Crystal, Space group, System, Method, Computed energy gap [eV], lab value
MnSe, R-3m, (11-20)-plane biaxial strain: -2%, HSEsol, 2.05, "unstrained MnSe (NaCl type, Fm-3m): band gap = 2.5 eV"
HScO2, Pa-3, -, HSE, 5.99, -
In3Sc3B2N8, P3m1, -, BLYP, 0.46, -
Bi2O2Se, I4/mmm, (110)-plane biaxial strain: +2.4%, HSE06@PBE, 1.11, -
MgCoTi2O6, R3, +3.6% uniaxial strain along [1-100], RPBE, 0.46, -
Ga3AlP2Sb2, Amm2, -, PBEsol+D3, 0.27, -
Cs2CdSe2O6, R-3m, -, HSE06@PBE, 5.33, -
Zr4CAs4, I4/mmm, (001)-plane biaxial strain: +1.5%, LDA, 0.00, -